crystal; space group; method; result; lab value
perovskite MgGeO3; Pnma; r2SCAN, of the electrons alone, at long wavelengths; "optical refractive index 1.927; optical anisotropy Δn 0.020"; MgGeO3 (phase not stated): refractive index = 1.741 (at 589 nm, least principal value)
tetragonal AlGaHgSe4; I-4; r2SCAN+rVV10; magnetic moment per atom 0.00 μ_B/atom; -
monoclinic KNaS4Sb2; P2_1; r2SCAN+rVV10; magnetic moment per atom 0.00 μ_B/atom; -
PN2H; P212121; DFT-HSE06; theoretical band gap 6.21 eV; -
orthorhombic Ba2NO3Ta; Immm; a calculation of effective masses (r2SCAN on HSE06's structure, without spin-orbit coupling); "average effective mass of holes 0.41 mₑ; electron density-of-states effective mass 1.09 mₑ; electron effective mass in the lightest direction 0.17 mₑ; energy of the next band above the CBM at the same k-point, relative to the CBM 1.14 eV; hole DOS mass 1.35 mₑ; mh* along the lightest direction 0.16 mₑ"; -
rhombohedral LiO3Pt; R3c; a learned potential, which relaxed it where DFT didn't; "MLIP-optimized volume 9.57 A^3/atom; ML-potential formation energy at its own relaxed geometry -0.946 eV/atom; energy above hull (E_hull) from relaxation with only a machine learning interatomic potential 166 meV per atom"; -
tetragonal AgZr2; I4/mmm; DFT-PBEsol; magnetic moment per atom 0.00 μ_B/atom; -
trigonal Al11Mo; P-31m; DFT-r2SCAN; ΔHf -0.07 eV/atom; -